First-principles data

Compound  Functional  Remark  Molecular dipole moment [D]
gaseous PtHCl2F(CO)2  ωB97X-D3(BJ)  -  4.74
gaseous Mo(HCOO)(OH)Cl4  ωB97X-D3(BJ)  a species has a lower, rearranged form  3.03